Crystal; Symmetry; Case; Method; Remark; Result
La3S6Y; P3m1, trigonal; -1.5% biaxial (11-20) strain at constant perpendicular cell length; HSE; -; calculated band gap 3.00 eV
AgC4GaN2P2; Cmm2, orthorhombic; -; DD-PBE0; -; calculated smallest direct gap 5.910 eV
Al2Au2SSe3; C2, monoclinic; -; SOGGA11; doubtful: it relaxed to a cell whose proportions differ from the given one's by over 8%; "lowest optical phonon at the zone centre (negative if imaginary) 49.16 cm⁻¹; mean electronic relative permittivity 5.149; long-wavelength refractive index (mean over directions) 2.269"
Cd3MgSe4; I-42m; -; PET-OMAD-S (machine-learned potential); -; volume 27.6 Å³/atom